According to DFT (PBEsol), the Au-Li compound Au₃Li in P4/mmm, #123 has a resistivity at 300 K of 4.1 μΩ cm. At the MACE-MPA-0 (machine-learned potential) level, Hg4SnSe5 in I4/mmm shows a bulk modulus of 50 GPa.